CaAgCu4 (#216), neutral antisite Cu on the Ag sublattice (CuAg), pure-element reservoirs, 24-atom supercell / GGA-PBEsol / formation enthalpy 0.54 eV
Tl3OAt (#194), (11-20) face, 10.8 Å thin film / r²SCAN+D4 / CBM depth below vacuum 3.16 eV
MgCu2In2S5 (#8), (010) face, 7.9 Å thin film / r²SCAN / VBM depth below vacuum 5.06 eV
Fe4Co2Pt5Ni5 (Amm2), Pd substituting for Pt (next to 2 Co, 4 Fe, 2 Ni and 4 Pt), 1 in 10 / r²SCAN / cell length a 3.737 Å / cell parameter along the b axis 7.492 Å / c-axis length 14.39 Å / mean dopant-site bond length (CN = 12) 2.655 Å / lattice volume change on a per-atom basis -0.155 %
Ta5Nb3Si6 (#38) / r²SCAN / D(E) averaged from about 0.4 eV below to about 0.4 eV above EF 0.504 states/eV per atom / ΔH_mix relative to Nb4Si3 (I4/mmm) and Ta4Si3 (I4/mmm) 0.784 meV/atom
HfPdSi2 (#26) / GGA-PBEsol / calculated electronic band gap 0.00 eV
CoNi2Al4 (#166) / MACE-MPA-0 (machine-learned potential) / lowest optical-branch frequency at the BZ center (negative for an imaginary mode) 132.2 cm⁻¹
C40 titanium disilicide, (0001) face, 4.4 Å thin film / GGA-PBEsol / calculated electronic band gap 0.00 eV; vs experiment: bulk TiSi2 (face-centred orthorhombic, Fddd): band gap = 0 eV (a metal, no gap)
CaAuAs (#186), (11-20) face, 4.4 Å thin film / HSE / CBM depth below vacuum 3.30 eV
Sr2HgPBi (#2), As atom occupying a Bi lattice site (AsBi), sublattice concentration 1/6 / HSE / substitution energy E_sub -0.18 eV
Ca2ZrPd9 (#123), neutral interstitial Zr (Zr_i), supercell of 24 atoms / GGA-PBEsol (remark: doubtful: the cell, or its vacuum, may be too small for this result) / D(E) averaged from about 0.4 eV below to about 0.4 eV above EF 0.441 states/eV per atom
Sn3Ge2Si (#8) / PET-OMAD-S (machine-learned potential) / formation energy per atom 0.06 eV atom⁻¹